DFT results

Within r²SCAN+U, FeAlRh2O6 (P-6m2) is found to have a mass density of 6.17 g cm⁻³ and an energy above the convex hull of competing phases of 50 meV atom⁻¹.
Mg1 Ru2 Se5 (Pmn2_1, no. 31) was studied in r²SCAN+rVV10, where its mass density equals 6.91 g cm⁻³, its energy above the convex hull of competing phases equals 59 meV atom⁻¹ and its cohesive energy per atom equals 4.31 eV per atom.
AlPO4 (I-4) was studied in r²SCAN+rVV10, where its mass density equals 1.85 g cm⁻³, its energy above the convex hull of competing phases equals 40 meV atom⁻¹ and its cohesive energy per atom equals 5.96 eV per atom. In experiments on AlPO4 (trigonal, P3121), the density is 2.566 g/cm³ (293 K).
Within r²SCAN+rVV10, Ge1 K2 O2 S1 (Cmcm, no. 63) is found to have a mass density of 3.31 g cm⁻³ and a cohesive energy per atom of 4.15 eV per atom.